{"compound": "TaAuNi2", "space_group": "I4/mmm", "method": "MACE-MPA-0 (machine-learned potential)", "lowest optical phonon at the zone centre (negative if imaginary) [cm⁻¹]": 93.64}
{"compound": "Al1 C2 Ta2 Ti1", "space_group": "#194", "method": "optPBE-vdW", "density of states within about 0.4 eV of the Fermi level [states/eV per atom]": 0.295}
{"compound": "Cd2 S1 Se2 Te1 Zn2", "space_group": "#1", "method": "r²SCAN", "electron effective mass [electron masses]": 0.12}
{"compound": "Mg2SSe", "space_group": "R-3m", "method": "GGA-PBEsol", "theoretical smallest direct gap [eV]": 2.699}
{"compound": "Al1 C1 Nb2", "space_group": "#166", "system": "under biaxial strain of -1.5% in the (0001) plane", "method": "r2SCAN+D3(BJ)", "density of states within about 0.2 eV of the Fermi level [states/eV per atom]": 0.593, "mean Fermi velocity [10⁵ m/s]": 4.070, "energy relative to the unstrained cell [meV/atom]": 6.728, "mean in-plane stress, positive in tension [GPa]": -5.008}
{"compound": "Cu5 F8 In1", "space_group": "#82", "method": "HISS", "remark": "doubtful", "theoretical band gap [eV]": 2.55}
{"compound": "C4 Ca3 Fe4 La1", "space_group": "#107", "system": "-1.5% biaxial strain parallel to (100), zero out-of-plane strain", "method": "GGA-PBEsol", "remark": "without LO-TO splitting", "highest zone-center phonon [cm⁻¹]": 630}
{"compound": "Ge1 Mg1 V1", "space_group": "#129", "system": "2 GPa", "method": "HSE", "theoretical band gap [eV]": 0.00}
{"compound": "PbMg2SeTe2", "space_group": "Cm", "method": "GGA-PBEsol", "remark": "without LO-TO splitting", "highest zone-center phonon [cm⁻¹]": 285}
{"compound": "In1 La1 O3", "space_group": "#194", "system": "under biaxial strain of +2.4% in the (0001) plane", "method": "mBJ", "theoretical band gap [eV]": 3.89}
{"compound": "Ir2 Pt3 Rh1 Ti2", "space_group": "#69", "method": "GGA-PBEsol", "longitudinal speed of sound in a polycrystal [km/s]": 5.517, "transverse speed of sound in a polycrystal [km/s]": 3.167, "elastic Debye temperature [K]": 431.4}
{"compound": "Ga5 In1 P3 Sb3", "space_group": "#156", "system": "lattice fixed to that of InAl5P3Sb3", "method": "GGA-PBEsol", "remark": "without LO-TO splitting", "highest zone-center phonon [cm⁻¹]": 344}